Calculated properties

According to MACE-MPA-0 (machine-learned potential), a neutral vacant Ni site (next to 4 Co and 8 Ni) in Co3 Ni5 Pd2 (Cm, no. 8) (relative to the pure elements, supercell of 30 atoms) has a formation energy E_f of 1.58 eV.